Simulation summary

Calculations on AgCo (R-3m) with r²SCAN (remark: doubtful: it includes the strain energy of another functional's geometry) yield a relative energy E_rel (reference: Cmmm structure) of -32.16 meV/atom.

Calculations on Nb2S5 (Pbam) with rSCAN (remark: doubtful: it includes the strain energy of another functional's geometry) yield a relative energy E_rel (reference: Cmmm structure) of -63.01 meV/atom.

With PET-OMat-S (machine-learned potential), we obtain for Fe3Mn (P4/mmm) a relative energy E_rel (reference: Cmmm structure) of 6.17 meV/atom.